First-principles data

crystal  symmetry  case  functional  result
trigonal ordered PbGe2.5Si2.5  P3m1  +1.6% biaxial strain in the (0001) plane  PBEsol  mean density of states in a window of roughly ±0.4 eV centred on EF 0.113 states/eV per atom; strain energy Es 5.097 meV per atom; average in-plane stress (tensile positive) 2.095 GPa
trigonal Ti2Ta3Nb3C4  P3m1  -1% uniaxial strain along [0001]  optB88-vdW  mean density of states in a window of roughly ±0.4 eV centred on EF 0.578 states/eV per atom; strain energy Es 1.448 meV per atom; uniaxial stress (+ tensile, − compressive) -3.744 GPa